DFT results

Task: estimate the r²SCAN result for TaFe4Ag [F-43m].
Answer: interband ε2 at 0.5 eV 60, interband ε2 at 0.75 eV 79, interband ε2 at 1 eV 54, interband ε2 at 1.25 eV 41, interband ε2 at 1.5 eV 33 and interband ε2 at 2 eV 24